{"compound": "the reaction Co(Me-amd)2(g) + Al(CH3)3(g) → CoAl(s) + 2 CH3CN(g) + 5/2 C2H4(g) + 2 HCN(g) + 9/2 H2(g)", "system": "Me-amd: N,N'-dimethylacetamidinate", "method": "ωB97M-V with measured sublimation enthalpies and rev-vdW-DF2's formation energy of the solid", "remark": "this method missed its lab check", "heat of reaction at 298 K (ΔH) [eV]": 4.05}
{"compound": "reaction Ru(EtCp)2(g) + 14 HCOOH(g) → Ru(s) + 28 CO(g) + 23 H2(g)", "method": "ωB97M(2) with measured sublimation enthalpies", "remark": "the same calculation in ωB97M-V missed its lab check", "heat of reaction at 298 K (ΔH) [eV]": 22.64}
{"compound": "reaction IrF6(g) + 3/2 SiH4(g) → Ir(s) + 3/2 SiF4(g) + 3 H2(g), per Ir atom deposited", "method": "ωB97M(2) with measured sublimation enthalpies", "remark": "the same calculation in ωB97M-V missed its lab check", "heat of reaction at 298 K (ΔH) [eV]": -15.05}
{"compound": "reaction 3 Ir(CH2CHCH2)(CO)3(g) + 5/2 Si2H6(g) → Ir3Si5(s) + 3 CH3CHCH2(g) + 9 CO(g) + 6 H2(g)", "method": "ωB97M(2) with measured sublimation enthalpies and rev-vdW-DF2's formation energy of the solid", "remark": "the same calculation in ωB97M-V missed its lab check", "heat of reaction at 298 K (ΔH) [eV]": -2.07}
{"compound": "conversion of Mo(CH2CHCHCH2)3(g) + 3/2 NH3(g) into Mo(s) + 21/4 C2H4(g) + 3/2 HCN(g)", "method": "ωB97M(2) with measured sublimation enthalpies", "remark": "the same calculation in ωB97M-V missed its lab check", "heat of reaction at 298 K (ΔH) [eV]": 2.33}
{"compound": "net ALD reaction Mo(C6H6)2(g) + 4 SiHCl3(g) → MoSi2(s) + 4 HCl(g) + 2 SiCl4(g) + 2 C6H6(g)", "method": "CCSD(T) with measured sublimation enthalpies and rev-vdW-DF2's formation energy of the solid", "heat of reaction at 298 K (ΔH) [eV]": -0.33}
{"compound": "reaction Ti(N(CH3)2)3Cp(g) + Si2H6(g) → TiSi2(s) + 3 CH3NCH2(g) + 5/2 C2H4(g) + 2 H2(g)", "method": "CCSD(T) with measured sublimation enthalpies and rev-vdW-DF2's formation energy of the solid", "heat of reaction at 298 K (ΔH) [eV]": 3.07}
{"compound": "reaction Pt(CH3)2(cod)(g) + SiH3N(CH3)2(g) → PtSi(s) + CH3NCH2(g) + 5 C2H2(g) + 6 H2(g)", "system": "cod: 1,5-cyclooctadiene", "method": "ωB97M(2) with measured sublimation enthalpies and rev-vdW-DF2's formation energy of the solid", "remark": "the same calculation in ωB97M-V missed its lab check", "heat of reaction at 298 K (ΔH) [eV]": 10.97}
{"compound": "the reaction Ta(CH3)3Cl2(g) + 5 SiH2I2(g) → TaSi2(s) + 5/2 SiI4(g) + 1/2 SiCl2(g) + 3 H2(g) + 3 CH4(g) + HCl(g)", "method": "ωB97M-V with measured sublimation enthalpies and rev-vdW-DF2's formation energy of the solid", "remark": "this method missed its lab check", "heat of reaction at 298 K (ΔH) [eV]": -2.75}
{"compound": "the reaction Rh(EtCp)(chd)(g) + 13 O2(g) → Rh(s) + 13 CO2(g) + 17/2 H2(g)", "system": "chd: 1,3-cyclohexadiene", "method": "ωB97M-V with measured sublimation enthalpies", "remark": "this method missed its lab check", "heat of reaction at 298 K (ΔH) [eV]": -53.82}
{"compound": "the reaction Ta(CH3)3Cl2(g) + 3 Al(CH3)3(g) → Al3Ta(s) + 5 C2H6(g) + 2 CH3Cl(g)", "method": "ωB97M(2) with measured sublimation enthalpies and rev-vdW-DF2's formation energy of the solid", "remark": "the same calculation in ωB97M-V missed its lab check", "heat of reaction at 298 K (ΔH) [eV]": -1.99}
{"compound": "reaction 6 Al(N(CH3)2)3(g) + 1/2 [ScCl3]2(g) → Al3Sc(s) + 3 AlCl(g) + 18 CH3NCH2(g) + 9 H2(g)", "method": "ωB97M(2) with measured sublimation enthalpies and rev-vdW-DF2's formation energy of the solid", "remark": "the same calculation in ωB97M-V missed its lab check", "heat of reaction at 298 K (ΔH) [eV]": 29.68}